Simulation summary

Calculations on bismuthinite (Bi2S3) (Pnma) with r²SCAN+rVV10 yield an energy given off on taking up O2 of 3.94 eV per molecule and a mass that the first step takes up as O2 of 28.0 %.
Calculations on Bi2Br3F3 (P21) (no spin) with GGA-PBE yield a density of 5.36 g/cm³ and a cohesive energy of 3.11 eV/atom.
With r²SCAN, we obtain for NaVSiO5 (Cc) a density of 3.38 g/cm³, an energy above competing phases of 62 meV/atom and a cohesive energy of 5.71 eV/atom.
With r²SCAN, we obtain for CsBaFe2O3N (P-1) a largest atomic moment of 3.25 μB, a magnetisation of 0.00 T and a lead of parallel spins over the best other order of -560 meV per magnetic atom.
Calculations on Tl2AuNbO4 (Amm2) with r²SCAN+rVV10 yield a volume of 16.2 Å³ per atom.
With r²SCAN, we obtain for LaRuNH2 (P4/mmm) a magnetic moment of 0.00 μB per atom.
Calculations on BiPd2O4 (I4_1/a) with GGA-PBE yield a formation energy of -0.75 eV per atom.
With r²SCAN+rVV10, we obtain for AgYS2 (R-3m) (spin-paired calculation) a formation energy of -1.54 eV per atom.
With r²SCAN, we obtain for TcO(SO4)·H2O (P-1) a magnetic moment of 0.00 μB per atom.
Calculations on CsVF3 (P6_3/mmc) with r²SCAN+U yield a formation energy of -3.02 eV per atom.
Calculations on Sr2LaTaO6 (P21/c) with r²SCAN+rVV10 yield a magnetic moment of 0.00 μB per atom.
Calculations on LiCo2F6 (P4_2nm) with r²SCAN+U yield a calculated least direct gap of 0.99 eV.